{"formula": "orthorhombic TiCrO4(100) slab", "sg": "Pmn21", "case": "4.4 Å film", "xc": "PBEsol", "electron affinity [eV]": 4.85}
{"formula": "tetragonal BaPbSr2Hf4O12", "sg": "I4/mmm", "xc": "r²SCAN", "remark": "doubtful: it includes the strain energy of another functional's geometry", "energy of mixing from BaSrHf2O6 and PbSrHf2O6 in the P4/mmm structure [meV/atom]": -0.126}
{"formula": "ordered VCl1.5Br1.5", "case": "substitutional S impurity at the Cl site in a sheet, 16.7% S", "xc": "LDA+U", "remark": "doubtful: the cells may differ in a second way, such as a distortion that only some of them made, so their differences needn't come from the stated change", "ionization energy [eV]": 6.91}
{"formula": "GaVTe4", "sg": "P2/m", "xc": "r²SCAN", "density of states within about 0.4 eV of the Fermi level [states/eV per atom]": 0.451, "largest spin moment on one atom [μB]": 1.662}
{"formula": "trigonal NiCuAl3", "sg": "P3m1", "case": "substitutional Co impurity at the Ni site, 16.7% Co", "xc": "LDA", "remark": "doubtful: the k-mesh, or the interpolation on it, may be too coarse", "density of states within about 0.4 eV of the Fermi level [states/eV per atom]": 0.199}
{"formula": "monoclinic FeCoPd4", "sg": "Cm", "xc": "PBEsol", "net moment [μB/atom]": 1.05}
{"formula": "trigonal ordered MoSe1.5Te0.5", "sg": "P3m1", "case": "substitutional Cl impurity at the Se site (site 1 of 6), 5.56% Cl", "xc": "PBE", "remark": "doubtful", "net spin moment of the cell [μB]": 0.243, "largest spin moment on one atom [μB]": 0.066}
{"formula": "orthorhombic SrBiO2I(100) slab", "sg": "Cmcm", "case": "11.7 Å film", "xc": "PBE", "remark": "doubtful: it includes the strain energy of another functional's geometry", "surface energy [J/m2]": 0.90}
{"formula": "Ni (nickel)", "case": "(110)-oriented film, about 7 Å thick, with Fe for the outermost Ni", "xc": "PBEsol", "work function [eV]": 4.03}
{"formula": "HfSiO4", "sg": "I41/amd", "case": "(110) surface, 7.0 Å film", "xc": "r2SCAN+D3(BJ)-ATM", "electron affinity [eV]": 3.30}
{"formula": "trigonal ordered Cd0.5Zn0.5S(11-20) slab", "sg": "P3m1", "case": "5.9 Å film", "xc": "PBE0@PBE", "computed smallest direct gap [eV]": 4.074}
{"formula": "Ga4Se3S", "sg": "P3m1", "case": "neutral Se-on-S antisite (site 1 of 2), 48-atom cell", "xc": "HSE06@PBE", "remark": "doubtful", "computed widest gap near the Fermi level [eV]": 1.657}
{"formula": "hexagonal Hg3Li(0001) slab", "sg": "P63/mmc", "case": "9.6 Å film", "xc": "PBE", "computed band gap [eV]": 0.00, "experiment": "bulk Hg3Li (DO_19, P63/mmc): band gap = 0 eV (a metal, no gap)"}
{"formula": "hexagonal ordered Ta0.5Nb0.5C", "sg": "P-6m2", "case": "neutral Nb-site vacancy, 32-atom cell, from the pure elements", "xc": "PET-MAD-S 1.6 (machine-learned potential)", "defect formation energy [eV]": 5.02}
{"formula": "monoclinic ordered In0.5Al0.5B2N3", "sg": "Cm", "case": "neutral B-site vacancy (site 4 of 4), 36-atom cell", "xc": "PBEsol", "net spin moment of the cell [μB]": 0.957, "largest spin moment on one atom [μB]": 0.263}
{"formula": "rhombohedral TiTaCAl(11-20) slab", "sg": "R3m", "case": "7.7 Å film", "xc": "PBE", "surface energy [J/m2]": 2.53}
{"formula": "hexagonal NbMnSi", "sg": "P-62m", "case": "substitutional Ga impurity at the Si site (next to 6 Mn and 3 Nb), 16.7% Ga", "xc": "PBEsol", "density of states within about 0.4 eV of the Fermi level [states/eV per atom]": 0.781, "spin polarisation near the Fermi level [%]": 19.12, "net spin moment of the cell [μB]": 2.913, "largest spin moment on one atom [μB]": 0.578}
{"formula": "ZrGeO4", "sg": "Cmmm", "case": "(100) surface, 9.8 Å film", "xc": "HSE06@PBE", "electron affinity [eV]": 6.49}
{"formula": "rhombohedral ordered Sc0.5Al0.5N(10-10) slab", "sg": "R-3m", "case": "3.5 Å film", "xc": "PBE", "electron affinity [eV]": 2.72}
{"formula": "rhombohedral AuAg(11-20) slab", "sg": "R-3m", "case": "8.8 Å film", "xc": "PW91", "remark": "doubtful", "density of states within about 0.2 eV of the Fermi level [states/eV per atom]": 0.247}
{"formula": "PtCuAl4", "sg": "I422", "xc": "r²SCAN", "density of states within about 0.4 eV of the Fermi level [states/eV per atom]": 0.332}
{"formula": "MgCdZn2Sn2O8", "sg": "C2/m", "xc": "LDA", "energy of mixing from MgZnSnO4 and CdZnSnO4 in the Imma structure [meV/atom]": 9.601}
{"formula": "SnSi5C6", "sg": "P31m", "xc": "PBE", "lattice constant a [Å]": 5.500, "lattice constant c [Å]": 5.208, "density [g/cm³]": 4.030, "mean distance to the nearest neighbour [Å]": 1.918, "shortest distance between two atoms [Å]": 1.871}
{"formula": "α-cristobalite silica(001) slab", "case": "7.0 Å film", "xc": "PBE", "ionization energy [eV]": 8.04, "experiment": "SiO2 (amorphous): ionisation energy = 9.4 eV"}